First-principles data

Within r²SCAN, the arsenic-titanium pair (As_Si–Ti_Si) in 4H-SiC (ground-state configuration in each charge state) (remark: the pair may not be bound; not checked against measurements) is found to have a relaxation volume ΔV_rel of the +1 charge state, Fermi energy at the valence band edge of 7.4 Å3, a trace of the relaxation volume tensor for q = +1, E_F at the CBM of 7.8 Å3, a dE_f/dε_∥ ((001) biaxial strain, tension positive, charge state +1, E_F = E_VBM) of -259 meV/%, a rate of change of the formation energy with uniaxial-stress tensile strain along [100], q = +1, Fermi energy at the valence band edge, lowest value over orientations of -105 meV/% and a formation energy change per unit tensile strain under [100] uniaxial stress, highest value over orientations, q = +1, E_F at the valence band maximum of -103 meV/%.
Within GGA-PBEsol, a gallium interstitial in ZB InP (at the energy minimum of the migration path) (remark: the same calculation in r2SCAN missed its lab check) is found to have a relaxation volume ΔV_rel of the +3 charge state, Fermi energy at the valence band edge of 26.2 Å3 and a trace of the relaxation volume tensor for q = +3, E_F at the CBM of 64.7 Å3.
Within GGA-PBEsol, a palladium interstitial in wurtzite ZnO [No. 186] (at the energy minimum of the migration path) (remark: a rival form or path lies close; not checked against measurements) is found to have a relaxation volume ΔV_rel of the +1 charge state, Fermi energy at the valence band edge of 19.4 Å3 and a trace of the relaxation volume tensor for q = +1, E_F at the CBM of 21.0 Å3.
Within DD-r2SCAN, the gallium-gallium pair (Ga_Sn–Ga_Sn) in tetragonal rutile SnO2 (ground-state configuration in each charge state) (remark: not checked against measurements) is found to have a relaxation volume ΔV_rel of the -1 charge state, Fermi energy at the valence band edge of -7.2 Å3 and a trace of the relaxation volume tensor for q = -1, E_F at the CBM of -15.8 Å3.
The carbon-silicon pair (C_As–Si_Ga) in zincblende GaAs (ground-state configuration in each charge state) was studied in HSE, where its V_rel (q = 0) equals -33.8 Å3, its biaxial strain coefficient of the formation energy, (001) plane, tensile strain positive, charge state q = 0 equals 175 meV/%, its dE_f/dε for uniaxial stress ∥ [110] (ε > 0 in tension, q = 0, min. over orientations) equals 80 meV/% and its strain derivative of the defect formation energy for uniaxial stress along [110] (tensile strain positive), charge state 0, maximum over defect orientations equals 91 meV/%.
Ca on Ga's site next to a vacancy of O in β-Ga2O3 [C2/m] (in its lowest form at each charge) was studied in HSE (remark: not checked against measurements), where its relaxation volume ΔV_rel of the +1 charge state, Fermi energy at the valence band edge equals 9.8 Å3, its trace of the relaxation volume tensor for q = +1, E_F at the CBM equals 17.2 Å3, its dE_f/dε_∥ ((001) biaxial strain, tension positive, charge state +1, E_F = E_VBM) equals -119 meV/% and its ∂E_form/∂ε for [100] uniaxial loading with free lateral relaxation, tensile strain positive, charge +1, Fermi energy at the VBM equals -36 meV/%.
The calcium-lithium pair (Ca_Al–Li_Al) in wurtzite AlN (ground-state configuration in each charge state) was studied in HSE (remark: not checked against measurements), where its V_rel (q = 0) equals 13.9 Å3, its biaxial strain coefficient of the formation energy, (001) plane, tensile strain positive, charge state q = 0 equals -246 meV/%, its dE_f/dε for uniaxial stress ∥ [100] (ε > 0 in tension, q = 0, min. over orientations) equals -157 meV/% and its strain derivative of the defect formation energy for uniaxial stress along [100] (tensile strain positive), charge state 0, maximum over defect orientations equals 34 meV/%.
Within HSE, a zinc divacancy (V_Zn–V_Zn) in cubic ZnTe (ground-state configuration in each charge state) (remark: the pair may not be bound; an unsure charge correction; not checked against measurements) is found to have a relaxation volume ΔV_rel of the -4 charge state, Fermi energy at the valence band edge of -25.4 Å3 and a trace of the relaxation volume tensor for q = -4, E_F at the CBM of -95.5 Å3.
Within DD-r2SCAN, the calcium-magnesium pair (Ca_La–Mg_Al) in rhombohedral perovskite LaAlO3 (ground-state configuration in each charge state) (remark: rough, as the host's stress is far from linear; not checked against measurements) is found to have a V_rel (q = 0) of 7.6 Å3, a biaxial strain coefficient of the formation energy, (001) plane, tensile strain positive, charge state q = 0 of -110 meV/%, a dE_f/dε for uniaxial stress ∥ [100] (ε > 0 in tension, q = 0, min. over orientations) of -97 meV/% and a strain derivative of the defect formation energy for uniaxial stress along [100] (tensile strain positive), charge state 0, maximum over defect orientations of 44 meV/%.
Within HSE, the gallium-vacancy pair (Ga_Sc–V_Sc) in cubic Sc2O3 [No. 206] (at the energy minimum of the migration path) (remark: a rival form or path lies close; not checked against measurements) is found to have a relaxation volume ΔV_rel of the -3 charge state, Fermi energy at the valence band edge of 6.2 Å3 and a trace of the relaxation volume tensor for q = -3, E_F at the CBM of 2.3 Å3.
The tantalum-vacancy pair (Ta_Ge–V_Ge) in rutile GeO2 [No. 136] (at the energy minimum of the migration path) was studied in r²SCAN (remark: not checked against measurements), where its relaxation volume ΔV_rel of the -3 charge state, Fermi energy at the valence band edge equals 14.9 Å3 and its trace of the relaxation volume tensor for q = -3, E_F at the CBM equals -9.8 Å3.
A sulfur interstitial in cubic BAs (at the energy minimum of the migration path) was studied in HSE (remark: not checked against measurements), where its V_rel (q = 0) equals 22.1 Å3.
Within r²SCAN, the gold-oxygen pair (Au_Si–O_i) in diamond cubic Si [No. 227] (ground-state configuration in each charge state) is found to have a relaxation volume ΔV_rel of the +1 charge state, Fermi energy at the valence band edge of 13.5 Å3, a trace of the relaxation volume tensor for q = +1, E_F at the CBM of 10.7 Å3, a biaxial strain coefficient of the defect formation energy ((001) plane, tensile positive), lowest value over all orientations, charge state +1, Fermi energy at the valence-band edge of -179 meV/%, a largest (most positive) strain derivative of the formation energy among defect orientations, (001) biaxial tension, charge state +1, Fermi level at the valence band maximum of 48 meV/%, a rate of change of the formation energy with uniaxial-stress tensile strain along [110], q = +1, Fermi energy at the valence band edge, lowest value over orientations of -149 meV/% and a formation energy change per unit tensile strain under [110] uniaxial stress, highest value over orientations, q = +1, E_F at the valence band maximum of 69 meV/%.
Within r²SCAN, a carbon interstitial in hexagonal TiB2 [No. 191] (a further low-energy position, C adjacent to 4 B and 2 Ti, 1.54 Å off the closest undisplaced Ti site) (remark: rough, from a coarse k-mesh) is found to have a V_rel of 8.7 Å3.
The lanthanum-nitrogen pair (La_Zr–N_O) in HfZrO4 [No. 7] (ordered alloy, lowest-energy configuration for each charge state) was studied in r²SCAN (remark: not checked against measurements), where its relaxation volume ΔV_rel of the +2 charge state, Fermi energy at the valence band edge equals 18.2 Å3, its trace of the relaxation volume tensor for q = +2, E_F at the CBM equals 22.3 Å3, its dE_f/dε_∥ ((001) biaxial strain, tension positive, charge state +2, E_F = E_VBM) equals -382 meV/% and its ∂E_form/∂ε for [100] uniaxial loading with free lateral relaxation, tensile strain positive, charge +2, Fermi energy at the VBM equals -74 meV/%.
Within HSE, an osmium-on-aluminum substitution in alpha-Al2O3 (ground-state configuration in each charge state) (remark: not checked against measurements) is found to have a relaxation volume ΔV_rel of the +1 charge state, Fermi energy at the valence band edge of 7.2 Å3 and a trace of the relaxation volume tensor for q = +1, E_F at the CBM of 15.4 Å3.
Within DD-r2SCAN, a nickel-on-hafnium substitution in zircon-type HfSiO4 (ground-state configuration in each charge state) (remark: not checked against measurements) is found to have a V_rel (q = 0) of 1.3 Å3.
A lead-on-zinc substitution in zincblende ZnSe (ground-state configuration in each charge state) was studied in r²SCAN (remark: not checked against measurements), where its relaxation volume ΔV_rel of the +2 charge state, Fermi energy at the valence band edge equals 25.8 Å3, its trace of the relaxation volume tensor for q = +2, E_F at the CBM equals 46.9 Å3, its dE_f/dε_∥ ((001) biaxial strain, tension positive, charge state +2, E_F = E_VBM) equals -87 meV/% and its ∂E_form/∂ε for [110] uniaxial loading with free lateral relaxation, tensile strain positive, charge +2, Fermi energy at the VBM equals -44 meV/%.
Within HSE, the nitrogen-vacancy pair (N_As–V_As) in zincblende AlAs [No. 216] (at the energy minimum of the migration path) (remark: not checked against measurements) is found to have a relaxation volume ΔV_rel of the -1 charge state, Fermi energy at the valence band edge of -58.1 Å3 and a trace of the relaxation volume tensor for q = -1, E_F at the CBM of -54.7 Å3.
The bismuth-phosphorus pair (Bi_Ge–P_Ge) in diamond-cubic Ge (ground-state configuration in each charge state) was studied in HSE, where its V_rel (q = 0) equals 11.1 Å3, its biaxial strain coefficient of the formation energy, (001) plane, tensile strain positive, charge state q = 0 equals -65 meV/%, its dE_f/dε for uniaxial stress ∥ [110] (ε > 0 in tension, q = 0, min. over orientations) equals -56 meV/% and its strain derivative of the defect formation energy for uniaxial stress along [110] (tensile strain positive), charge state 0, maximum over defect orientations equals -8 meV/%.
The niobium-scandium pair (Nb_Hf–Sc_Hf) in baddeleyite-type HfO2 (ground-state configuration in each charge state) was studied in HSE (remark: not checked against measurements), where its V_rel (q = 0) equals -3.6 Å3, its biaxial strain coefficient of the formation energy, (001) plane, tensile strain positive, charge state q = 0 equals 75 meV/% and its slope of defect formation energy vs. axial tensile strain, uniaxial stress in the [100] direction, q = 0 equals 22 meV/%.
B on Si's site next to Ti on Si's site in beta-Si3N4 [P63/m] (in its lowest form at each charge) was studied in DD-r2SCAN (remark: not checked against measurements), where its relaxation volume ΔV_rel of the -1 charge state, Fermi energy at the valence band edge equals -0.2 Å3, its trace of the relaxation volume tensor for q = -1, E_F at the CBM equals -2.5 Å3, its dE_f/dε_∥ ((001) biaxial strain, tension positive, charge state -1, E_F = E_VBM) equals 52 meV/%, its rate of change of the formation energy with uniaxial-stress tensile strain along [100], q = -1, Fermi energy at the valence band edge, lowest value over orientations equals -32 meV/% and its formation energy change per unit tensile strain under [100] uniaxial stress, highest value over orientations, q = -1, E_F at the valence band maximum equals 39 meV/%.
An antimony interstitial in c-BN (at the energy minimum of the migration path) was studied in GGA-PBEsol (remark: depends on the cell's size; a rival form or path lies close; not checked against measurements), where its relaxation volume ΔV_rel of the +3 charge state, Fermi energy at the valence band edge equals 24.4 Å3 and its trace of the relaxation volume tensor for q = +3, E_F at the CBM equals 25.7 Å3.
Within DD-r2SCAN, La on Zr's site next to Si on Zr's site in monoclinic ZrO2 [P21/c] (in its lowest form at each charge) (remark: not checked against measurements) is found to have a relaxation volume ΔV_rel of the -1 charge state, Fermi energy at the valence band edge of 14.4 Å3, a trace of the relaxation volume tensor for q = -1, E_F at the CBM of 14.1 Å3, a dE_f/dε_∥ ((001) biaxial strain, tension positive, charge state -1, E_F = E_VBM) of -148 meV/% and a ∂E_form/∂ε for [100] uniaxial loading with free lateral relaxation, tensile strain positive, charge -1, Fermi energy at the VBM of -176 meV/%.